Crystal & Symmetry & Case & Functional & Workfunction [eV] \\
\hline
ScHfAu2Ga2 & P-6m2 & (0001) surface, ending in Au over Ga & DFT-r2SCAN & 4.87 \\
Y4RhZn2Al & R-3m & (0001) surface, ending in Y over Rh & DFT-r2SCAN & 2.67 \\
Bi2Te3-type In2Te3 & R-3m & (10-11) surface, ending in Te over In and Te & r2SCAN+rVV10 & 5.95 \\
Ho2Zn17 & R-3m & (0001) surface, ending in Ho2Zn6 over Zn & DFT-r2SCAN & 4.34 \\
orthorhombic Zr$_{3}$AlC(011) slab & Cmcm & Zr termination above Zr, Zr and Al$_{2}$C$_{2}$ & DFT-r2SCAN & 3.58 \\
monoclinic Ag$_{3}$BiTe$_{4}$(100) slab & C2/m & half a layer of Ag termination above Te & r2SCAN+rVV10 & 5.00 \\
Cr$_{4}$AlB$_{6}$ MAB phase(001) slab & - & half a layer of Cr termination above AlB$_{6}$ & DFT-r2SCAN & 4.03 \\
CuAlGeSe4 & I-4 & (110) surface, ending in half a plane of AlSe2 over Se & DFT-r2SCAN & 5.72 \\